First-principles data

BeCN2 in I-4m2, tetragonal, at p = 5 GPa; PBE0-1/3; computed bandgap 6.38 eV
TaV5C3 in R3, on the lattice of TaNb5C3; MS0; computed bandgap 0.00 eV
MoSi2-type Ti2Pd in I4/mmm, tetragonal, +0.75% isotropic strain within the (110) plane; r²SCAN+rVV10; computed bandgap 0.00 eV
RbTlInNbTe4 in I222, orthorhombic; PBEsol; computed bandgap 0.86 eV
InCdGaF6 in P312, +3.6% biaxial strain in the (0001) plane, other dimensions held; HSE06; computed bandgap 3.90 eV
Cs2KLa3Te6 in C2/m; HISS; computed bandgap 2.49 eV
HfAgPtZn in I-4m2, on the lattice of HfRhPtZn; HSE06; computed bandgap 0.00 eV
SrYAgS2Se in Cmcm, orthorhombic; CAM-B3LYP; computed bandgap 5.24 eV